- Ir(Me-amd) adsorbed on Al/Ir-terminated IrAl(110), Me-amd: N,N'-dimethylacetamidinate: rev-vdW-DF2 minimum bond length from adsorbed-species iridium to surface aluminum 2.36 Å, shortest bond between an Ir atom of the adsorbate and an Ir atom of the surface 2.69 Å, adsorbate Ir–N bond length 2.08 Å, length of the longest C-N bond within the adsorbed species 1.44 Å, adsorbate C–C bond length 1.50 Å